{"compound": "AuAgNa2F4", "space_group": "Pm", "method": "DFT (PBEsol)", "remark": "doubtful: the cell and its end members may not have kept one structure", "enthalpy of mixing ΔH_mix from the P21/m end members NaAgF2 and NaAuF2 [meV atom⁻¹]": 16.02}